DFT results

PbHfO3/BiScO3 on BaSnO3(001) by a dielectric-dependent hybrid with spin–orbit coupling (remark: this method failed a lab check: barrier for electrons) => electron barrier from PbHfO3 into BiScO3 -0.090 eV
In0.625Ga0.375As0.75P0.25–InP heterointerface on a (001) InP substrate by HSE06 with spin–orbit coupling => electron barrier from In0.625Ga0.375As0.75P0.25 into InP 0.255 eV, hole barrier from In0.625Ga0.375As0.75P0.25 into InP 0.365 eV, theoretical E_g(In0.625Ga0.375As0.75P0.25) 0.764 eV, theoretical E_g(InP) 1.384 eV
SrTiO3–PbZr0.5Sn0.5O3 heterointerface on a (001) KTaO3 substrate by a dielectric-dependent hybrid with spin–orbit coupling (remark: this method failed a lab check: barrier for electrons) => electron barrier from SrTiO3 into PbZr0.5Sn0.5O3 0.089 eV
InGaSb (In content 81.25%)–InSb heterointerface on a (001) In0.8125Ga0.1875Sb substrate by HSE06 with spin–orbit coupling => electron barrier from In0.8125Ga0.1875Sb into InSb 0.053 eV, hole barrier from In0.8125Ga0.1875Sb into InSb -0.040 eV, theoretical E_g(In0.8125Ga0.1875Sb) 0.087 eV, theoretical E_g(InSb) 0.100 eV
PbSn0.5Ti0.5O3–KTaO3 heterointerface on a (001) SrTiO3 substrate by a dielectric-dependent hybrid with spin–orbit coupling (remark: this method failed a lab check: barrier for electrons) => electron barrier from PbSn0.5Ti0.5O3 into KTaO3 -0.247 eV
ZnSSe (Se content 75%)–ZnMgS (Zn content 12.5%) heterointerface on a (001) GaAs substrate by HSE06 with spin–orbit coupling => electron barrier from ZnS0.25Se0.75 into Zn0.125Mg0.875S 0.450 eV, hole barrier from ZnS0.25Se0.75 into Zn0.125Mg0.875S 1.379 eV, theoretical E_g(ZnS0.25Se0.75) 2.423 eV, theoretical E_g(Zn0.125Mg0.875S) 4.251 eV
In0.1875Al0.8125As0.8125P0.1875–AlAs heterointerface on a (110) GaAs substrate by HSE06 with spin–orbit coupling => electron barrier from In0.1875Al0.8125As0.8125P0.1875 into AlAs -0.018 eV, hole barrier from In0.1875Al0.8125As0.8125P0.1875 into AlAs 0.113 eV, theoretical E_g(In0.1875Al0.8125As0.8125P0.1875) 1.874 eV, theoretical E_g(AlAs) 1.969 eV
In0.8125Ga0.1875As0.1875P0.8125/In0.6875Al0.3125As0.6875P0.3125 on InP(001) by HSE06 with spin–orbit coupling => electron barrier from In0.8125Ga0.1875As0.1875P0.8125 into In0.6875Al0.3125As0.6875P0.3125 0.167 eV, hole barrier from In0.8125Ga0.1875As0.1875P0.8125 into In0.6875Al0.3125As0.6875P0.3125 -0.052 eV, theoretical E_g(In0.8125Ga0.1875As0.1875P0.8125) 1.194 eV, theoretical E_g(In0.6875Al0.3125As0.6875P0.3125) 1.308 eV